Calculations on Si on Al's site next to Ti on Al's site in wurtzite AlN in P63mc (charge -1, C1 symmetry) with RPBE at r2SCAN's lattice yield a minimum Si-N bond distance at the defect site of 1.689 Å.